Simulation summary

Y2PtP (yttrium platinum phosphide) (Amm2) by PET-OMat-S (machine-learned potential) -> G_VRH 44.22 GPa, VRH Young's modulus 115.5 GPa, Hill-averaged Poisson ratio 0.306, longitudinal wave velocity of the polycrystalline aggregate 4.523 km/s, polycrystalline transverse sound velocity 2.393 km/s, θD from elastic constants 285.4 K